Calculated properties

Q: What does GFN1-xTB (tight binding) give for BN (P-6m2) (+2% biaxial strain in the (0001) plane)?
A: The frequency of the lowest Γ-point optical mode (negative values denote imaginary frequencies) is 14.44 cm-1.

Q: What does DFT-PBEsol give for InAlPAs (R3m) (on the lattice of InGaPAs)?
A: The frequency of the lowest Γ-point optical mode (negative values denote imaginary frequencies) is 66.25 cm-1.

Task: estimate the MACE-MPA-0 (machine-learned potential) result for BiAs (R3m) (remark: doubtful: it relaxed to a cell whose proportions differ from the given one's by over 8%).
Answer: frequency of the lowest Γ-point optical mode (negative values denote imaginary frequencies) 121.2 cm-1

Task: estimate the DFT (LDA) result for K3Cl2I (P-6m2) (at 8 GPa).
Answer: frequency of the lowest Γ-point optical mode (negative values denote imaginary frequencies) 83.64 cm-1 and direction-averaged optical dielectric constant 3.176

Q: What does PET-OMat-S (machine-learned potential) give for an isolated sheet of ferrous selenide (FeSe) (in-plane ε_xx = ε_yy = -1.5%)?
A: The frequency of the lowest Γ-point optical mode (negative values denote imaginary frequencies) is 137.0 cm-1.

Task: estimate the DFT-r2SCAN result for Ru₂Si₂Y (I4/mmm).
Answer: frequency of the lowest Γ-point optical mode (negative values denote imaginary frequencies) 139.7 cm-1

Task: estimate the DFT-PBEsol result for HfWSi (F-43m).
Answer: frequency of the lowest Γ-point optical mode (negative values denote imaginary frequencies) 117.0 cm-1

Q: What does SevenNet-l3i5 (machine-learned potential) give for AlSbV₂Y₂ (Amm2) (remark: not the ground state)?
A: The frequency of the lowest Γ-point optical mode (negative values denote imaginary frequencies) is 76.06 cm-1.

Task: estimate the DFT-r2SCAN result for NbPt₃ (Pm3̄m).
Answer: frequency of the lowest Γ-point optical mode (negative values denote imaginary frequencies) 101.3 cm-1

Q: What does DFT-r2SCAN give for L10 FePd (P4/mmm) (at 2.5 GPa)?
A: The frequency of the lowest Γ-point optical mode (negative values denote imaginary frequencies) is 172.0 cm-1.

Q: What does Stillinger-Weber (force field) give for a sheet of Mo3S4Se2 (+0.5% biaxial strain in its plane)?
A: The frequency of the lowest Γ-point optical mode (negative values denote imaginary frequencies) is 108.3 cm-1.

Q: What does MACE-MPA-0 (machine-learned potential) give for GeHfO₈Si₂ (I4̄m2)?
A: The frequency of the lowest Γ-point optical mode (negative values denote imaginary frequencies) is -109.4 cm-1.

Task: estimate the DFT (LDA) result for HSeY (P6̄m2) (under uniaxial strain of +2.4% in the [112̄0] direction, other dimensions fixed).
Answer: frequency of the lowest Γ-point optical mode (negative values denote imaginary frequencies) 187.7 cm-1

Q: What does PET-OMat-S (machine-learned potential) give for C₂CdMgS₆ (R3̄)?
A: The frequency of the lowest Γ-point optical mode (negative values denote imaginary frequencies) is -57.41 cm-1.

Q: What does PET-OMat-S (machine-learned potential) give for Pt3PdSiGe3 (Pm)?
A: The frequency of the lowest Γ-point optical mode (negative values denote imaginary frequencies) is 31.54 cm-1.

Q: What does SevenNet-0 (machine-learned potential) give for C₂N₃Zr₅ (C2/m)?
A: The frequency of the lowest Γ-point optical mode (negative values denote imaginary frequencies) is 124.0 cm-1.

Q: What does PET-OMAD-S+D3(BJ) (machine-learned potential) give for Li2SbBiO6 (R3)?
A: The frequency of the lowest Γ-point optical mode (negative values denote imaginary frequencies) is 109.8 cm-1.

Q: What does MACE-MPA-0 (machine-learned potential) give for SnGe3 (P63mc)?
A: The frequency of the lowest Γ-point optical mode (negative values denote imaginary frequencies) is 42.50 cm-1.

Task: estimate the CHGNet 0.3.0 (machine-learned potential) result for HgSSeZn (R3m) ((0001) biaxial strain, ε = +3%).
Answer: frequency of the lowest Γ-point optical mode (negative values denote imaginary frequencies) 29.52 cm-1

Q: What does MACE-MPA-0 (machine-learned potential) give for AlGa₂O₆Sc (Cm)?
A: The frequency of the lowest Γ-point optical mode (negative values denote imaginary frequencies) is 91.85 cm-1.

Task: estimate the MACE-MPA-0 (machine-learned potential) result for LaH3 (Fm-3m) (-0.5% uniaxial strain along [110]).
Answer: frequency of the lowest Γ-point optical mode (negative values denote imaginary frequencies) 380.2 cm-1

Q: What does DFT-PBE give for scandium orthotantalate (ScTaO₄) (Cmmm)?
A: The frequency of the lowest Γ-point optical mode (negative values denote imaginary frequencies) is -42.91 cm-1.

Q: What does PET-MAD-S 1.6+D3(BJ) (machine-learned potential) give for GaIn₃S₂Se₂ (P3m1)?
A: The frequency of the lowest Γ-point optical mode (negative values denote imaginary frequencies) is 20.48 cm-1.

Q: What does DFT-PBEsol give for CaAl2ZrO6 (P4/mmm)?
A: The frequency of the lowest Γ-point optical mode (negative values denote imaginary frequencies) is -239.3 cm-1.